Computed values

compound & symmetry & theory & remark & result \\
\hline
BaAu2Zn5 & Immm & r2SCAN & - & C$_{44}$ 15.3 GPa; C$_{55}$ 23.2 GPa; C$_{66}$ 26.6 GPa \\
monoclinic cadmium hydroxide & - & r2SCAN & - & C$_{11}$ 86.9 GPa; C$_{12}$ 54.9 GPa; C$_{13}$ 55.9 GPa; C$_{22}$ 93.6 GPa; C$_{23}$ 44.2 GPa; C$_{33}$ 85.7 GPa \\
ScFe4Al & F-43m & r2SCAN & - & C$_{11}$ 153 GPa; C$_{12}$ 76.7 GPa; C$_{44}$ 83.6 GPa \\
In7Ga2Bi2 & C2/m & r2SCAN & elastically unstable & C$_{46}$ -3.5 GPa \\
scandium vanadium germanide (ScVGe) & P4/nmm, tetragonal & r2SCAN & - & C$_{11}$ 153 GPa; C$_{12}$ 136 GPa; C$_{13}$ 70.7 GPa; C$_{33}$ 228 GPa; C$_{44}$ 76.6 GPa; C$_{66}$ 122 GPa \\
IrBr3 & C2/m & r2SCAN+rVV10 & - & C$_{46}$ -0.5 GPa \\
Ti$_{3}$VRu$_{2}$ intermetallic & P4/mmm, tetragonal & r2SCAN & - & C$_{11}$ 336 GPa; C$_{12}$ 84.9 GPa; C$_{13}$ 107 GPa; C$_{33}$ 327 GPa; C$_{44}$ 86.9 GPa; C$_{66}$ 84.6 GPa \\
CRu$_{2}$Si$_{2}$Sr$_{2}$ & C2/m, monoclinic & r2SCAN & - & C$_{46}$ 2.3 GPa \\
Ag$_{2}$S$_{3}$Si & Cmc2$_{1}$, orthorhombic & r2SCAN & - & C$_{11}$ 61.8 GPa; C$_{12}$ 51.4 GPa; C$_{13}$ 37.7 GPa; C$_{22}$ 92.0 GPa; C$_{23}$ 54.9 GPa; C$_{33}$ 91.7 GPa \\
PCl3 & Pnma & r2SCAN+rVV10 & - & C$_{11}$ 13.2 GPa; C$_{12}$ 5.4 GPa; C$_{13}$ 5.8 GPa; C$_{22}$ 18.9 GPa; C$_{23}$ 5.7 GPa; C$_{33}$ 15.9 GPa \\
claudetite (As2O3) & P21/c & r2SCAN+rVV10 & - & C$_{11}$ 81.6 GPa; C$_{12}$ 4.3 GPa; C$_{13}$ 5.3 GPa; C$_{22}$ 38.3 GPa; C$_{23}$ 16.0 GPa; C$_{33}$ 35.4 GPa \\
rubidium lithium niobium sulfide (Rb$_{2}$LiNbS$_{4}$) & P$\bar{1}$, triclinic & r2SCAN+rVV10 & - & C$_{44}$ 15.2 GPa; C$_{55}$ 6.3 GPa; C$_{66}$ 5.9 GPa; C$_{14}$ -0.8 GPa; C$_{15}$ -1.4 GPa; C$_{16}$ -2.3 GPa \\
strontium copper platinum oxide (Sr$_{3}$CuPtO$_{6}$) & C2/c, monoclinic & r2SCAN & - & C$_{44}$ 54.9 GPa; C$_{55}$ 72.5 GPa; C$_{66}$ 49.1 GPa; C$_{15}$ 11.9 GPa; C$_{25}$ -2.9 GPa; C$_{35}$ -4.5 GPa \\
CSc$_{2}$Si$_{2}$Y$_{2}$ & I4/mmm, tetragonal & r2SCAN & - & C$_{11}$ 220 GPa; C$_{12}$ 36.4 GPa; C$_{13}$ 35.1 GPa; C$_{33}$ 188 GPa; C$_{44}$ 54.9 GPa; C$_{66}$ 77.4 GPa \\
BaBiSbO6 & P-31c & r2SCAN & - & C$_{11}$ 185 GPa; C$_{12}$ 94.8 GPa; C$_{13}$ 47.4 GPa; C$_{33}$ 93.1 GPa; C$_{44}$ 32.4 GPa; C$_{15}$ 14.0 GPa \\
La2Mn2Ge2N & C2/m & r2SCAN & - & C$_{46}$ 8.5 GPa \\
BaLaRh$_{2}$In$_{4}$ intermetallic & Amm2, orthorhombic & r2SCAN & - & C$_{11}$ 89.0 GPa; C$_{12}$ 72.0 GPa; C$_{13}$ 41.8 GPa; C$_{22}$ 110 GPa; C$_{23}$ 38.8 GPa; C$_{33}$ 79.3 GPa \\
strontium copper germanide (SrCu$_{6}$Ge$_{2}$) & P4/mmm, tetragonal & r2SCAN & - & C$_{11}$ 182 GPa; C$_{12}$ 24.1 GPa; C$_{13}$ 70.4 GPa; C$_{33}$ 146 GPa; C$_{44}$ 65.4 GPa; C$_{66}$ 19.6 GPa \\
calcium ruthenium oxide (Ca$_{3}$RuO$_{6}$) & P2$_{1}$/c, monoclinic & r2SCAN & - & C$_{11}$ 199 GPa; C$_{12}$ 107 GPa; C$_{13}$ 77.4 GPa; C$_{22}$ 231 GPa; C$_{23}$ 78.6 GPa; C$_{33}$ 215 GPa \\
kieserite-type MgSeO$_{4}$·H$_{2}$O & - & r2SCAN & - & C$_{46}$ 6.0 GPa \\
strontium gold phosphide (SrAuP) & P$\bar{6}$m2, hexagonal & r2SCAN & - & C$_{11}$ 154 GPa; C$_{12}$ 56.2 GPa; C$_{13}$ 36.1 GPa; C$_{33}$ 95.2 GPa; C$_{44}$ 33.0 GPa \\
D03 Ni$_{3}$Sn & - & r2SCAN & elastically unstable & C$_{11}$ 174 GPa; C$_{12}$ 191 GPa; C$_{44}$ 112 GPa \\
inverse spinel nickel gallate & Imma, orthorhombic & r2SCAN+U & - & C$_{11}$ 323 GPa; C$_{12}$ 111 GPa; C$_{13}$ 140 GPa; C$_{22}$ 343 GPa; C$_{23}$ 178 GPa; C$_{33}$ 230 GPa \\
Sc6SnSb5 & C2/m & r2SCAN+rVV10 & - & C$_{44}$ 53.3 GPa; C$_{55}$ 52.7 GPa; C$_{66}$ 36.6 GPa; C$_{15}$ -23.3 GPa; C$_{25}$ 23.5 GPa; C$_{35}$ -0.6 GPa \\